Simulation summary

α-quartz SiO₂ (P3₂21, No. 154), complex formed by a Ga-for-Si substitution and a H interstitial (Ga_Si–Hᵢ), net spin 1 μB at charge -1 and 0 μB at charge -2, in a metastable form at charge -2 / DD-r²SCAN (remark: it has rearranged away from the named sites; one charge is never the lowest (negative U); the pair isn't bound at some charges; such barriers missed their lab check, and real ones can be far lower) / classical e⁻ capture barrier (CCD curve crossing, q_initial = -1): 0.01 eV / electron capture barrier from Marcus theory (initial charge state -1): 0.02 eV
sinoite (Si₂N₂O), Zn-for-Si substitution (ZnSi), net spin 1 μB at charge -1 and 0 μB at charge -2 / HISS (remark: from an extrapolated curve; such barriers missed their lab check, and real ones can be far lower) / classical barrier for hole capture at charge state -2 (configuration-coordinate diagram): 0.58 eV
bixbyite In2O3 (Ia-3), Be on In's site, on the In site with 6 O neighbours at a mean 2.19 Å, net spin 2 μB at charge +1 and 1 μB at charge 0 / HSE06 hybrid DFT (remark: the same atoms are lower as another defect; the carrier changes its orbital on the way; from an extrapolated curve; such barriers missed their lab check, and real ones can be far lower) / classical e⁻ capture barrier (CCD curve crossing, q_initial = +1): 0.07 eV / electron capture barrier from Marcus theory (initial charge state +1): 0.12 eV
4H-SiC, silicon divacancy (VSi–VSi), on the hexagonal site of Si and the quasi-cubic site of Si, net spin 6 μB at charge -2 and 5 μB at charge -3, in a metastable form at charge -2 and -3 / HSE06 hybrid DFT (remark: the same atoms are lower as another defect; the pair isn't bound at some charges; from an extrapolated curve; such barriers missed their lab check, and real ones can be far lower) / classical e⁻ capture barrier (CCD curve crossing, q_initial = -2): 0.02 eV
diamond cubic Si, complex formed by a C interstitial and a H interstitial (Cᵢ–Hᵢ), net spin 1 μB at charge 0 and 0 μB at charge -1 / r2SCAN meta-GGA (remark: one charge would lose its carrier to a band; such barriers missed their lab check, and real ones can be far lower) / classical e⁻ capture barrier (CCD curve crossing, q_initial = 0): 0.06 eV / electron capture barrier from Marcus theory (initial charge state 0): 0.06 eV / Marcus barrier for hole capture in charge state -1: 0.76 eV
monoclinic HfO₂, Ba-for-Hf substitution (BaHf), net spin 1 μB at charge +1 and 0 μB at charge 0 / r2SCAN meta-GGA (remark: from an extrapolated curve; such barriers missed their lab check, and real ones can be far lower) / classical e⁻ capture barrier (CCD curve crossing, q_initial = +1): 1.65 eV
zinc-blende Si₀.₅Ge₀.₅, Fe-for-Si substitution (FeSi), an ordered alloy, net spin 5 μB at charge -1 and 4 μB at charge -2 / HISS (remark: such barriers missed their lab check, and real ones can be far lower) / classical e⁻ capture barrier (CCD curve crossing, q_initial = -1): 1.63 eV / electron capture barrier from Marcus theory (initial charge state -1): 1.50 eV
monoclinic Ga₂O₃, C interstitial (Cᵢ), net spin 0 μB at charge 0 and 1 μB at charge -1, in a metastable form at charge 0 / HSE06 hybrid DFT (remark: a lower electronic state was found; one vibration describes it poorly; the host also self-traps holes; such barriers missed their lab check, and real ones can be far lower) / classical barrier for hole capture at charge state -1 (configuration-coordinate diagram): 1.62 eV
C (Fd-3m), Fe on C's site, net spin 1 μB at charge +1 and 0 μB at charge 0 / DD-r²SCAN (remark: such barriers missed their lab check, and real ones can be far lower) / classical barrier for hole capture at charge state 0 (configuration-coordinate diagram): 0.92 eV / Marcus barrier for hole capture in charge state 0: 0.72 eV
monoclinic ZrO₂ (P2₁/c, No. 14), W-for-Zr substitution (WZr), net spin 1 μB at charge +1 and 2 μB at charge 0 / HISS (remark: from an extrapolated curve; such barriers missed their lab check, and real ones can be far lower) / classical e⁻ capture barrier (CCD curve crossing, q_initial = +1): 0.30 eV
β-Si₃N₄ (P6₃/m, No. 176), Y-for-Si substitution (YSi), net spin 1 μB at charge -2 and 0 μB at charge -3, in a metastable form at charge -2 / HSE06 hybrid DFT (remark: one charge is never the lowest (negative U); such barriers missed their lab check, and real ones can be far lower) / classical e⁻ capture barrier (CCD curve crossing, q_initial = -2): 0.21 eV / electron capture barrier from Marcus theory (initial charge state -2): 0.15 eV / Marcus barrier for hole capture in charge state -3: 1.39 eV
wurtzite AlN (P63mc), Si on N's site, net spin 1 μB at charge 0 and 0 μB at charge -1 / HISS (remark: such barriers missed their lab check, and real ones can be far lower) / classical e⁻ capture barrier (CCD curve crossing, q_initial = 0): 2.05 eV / electron capture barrier from Marcus theory (initial charge state 0): 2.03 eV / Marcus barrier for hole capture in charge state -1: 2.40 eV